Calculated properties

Compound; Symmetry; System; Method; Theoretical Eg (direct) [eV]
Al6Se5S; P3m1; P = 0.5 GPa; r2SCAN+D4; 2.721
C7H7NO3Se; P-1; -; HSE06+D3; 3.029
C2H14F4O5SZr; P-1; -; r2SCAN+D3(BJ); 5.111
Sr3Ga2Cu2O5Se2; I4/mmm; +1% uniaxial strain along [100]; HSE06; 1.029